Calculated properties

Compound & System & Functional & Remark & IR intensity per cell from the dynamic dipole normal to the surface [km/mol] \\
\hline
a-SiO$_2$ terminated by OH at an areal density of 4.1 nm⁻² & band of the rock of CH3 bonded to N (the 3rd highest in wavenumber of 3 such; 2 modes per cell) at the reacting site before the step O-H* + (O)2Hf(C5H5)(NMe2)* → (O)3Hf(C5H5)* + HNMe2 (earlier: HfCp(NMe2)3 binds at O-H and loses NMe2 as HNMe2, then the grafted group loses NMe2 as HNMe2 to another O-H), computational cell 1.5 nm² in area & rev-vdW-DF2 & not checked against measurements; one small patch, and a learned potential made the glass & 0.5 \\